hybrid DFT (HSE06) predicts that a (110)-oriented surface of aluminium nitride (AlN) in F-43m (9.3 Å thin film) has a calculated band gap of 3.86 eV. Measurements on bulk AlN (zinc blende, F-43m) find a band gap of 5.34 eV (indirect).

DFT (PBEsol) gives rock-salt niobium(IV) carbide a formation energy of -0.64 eV/atom. In experiments on it, the formation enthalpy is -0.7291 eV/atom (298 K).

DFT (PBEsol) predicts that a (10-10)-oriented surface of RhCo2 in P-3m1 (6.7 Å thin film) has a work function of 4.97 eV.

PBE+D3(BJ) gives ordered In0.5Ga0.5Se in P-3m1 (remark: without LO-TO splitting) a highest zone-center phonon frequency of 264 cm-1.

DFT (PBEsol) predicts that a (100)-oriented surface of SrCu2O3 in Cmmm (9.8 Å thin film) has a density of states within about 0.2 eV of the Fermi level of 0.643 states/eV per atom.

PBE+D3(BJ) gives PbSnCl6 in C2 a lattice constant a of 6.924 Å, a lattice constant b of 11.98 Å, a lattice constant c of 6.026 Å, a density of 3.579 g/cm³, a mean distance to the nearest neighbour of 2.525 Å and a mean distance from Sn to its 6 nearest neighbours of 2.472 Å.

revPBE+D3(BJ) gives a (11-20)-oriented surface of magnesium germanium nitride (MgGeN2) in P3m1 (9.6 Å thin film) (remark: doubtful: it includes the strain energy of another functional's geometry) a surface energy of 1.66 J/m2.

DFT (r2SCAN) gives the (010) surface of Ni2GeSi in Pmc21 (5.6 Å film) a density of states within about 0.2 eV of the Fermi level of 0.612 states/eV per atom.